LaCuSe2 (P21/c) by r2SCAN+rVV10 → electron DOS mass m_de 0.30 m_0, effective density of states for electrons at T = 300 K 4.2e+18 cm⁻³, spacing of the two lowest CBs 1.22 eV, effective hole mass 0.57 m_0, density of states effective mass of holes 1.3 m_0, effective density of states at the valence band edge at 300 K 3.6e+19 cm⁻³
SmTbNBr3 (C2/m, #12) by r2SCAN+rVV10 shifted to the HSE06 gap → index of refraction at 589 nm along a principal axis tilted 22° from a 2.12, RI at 589 nm (along b) 2.16, n (λ = 589 nm, E at 53° to c) 2.19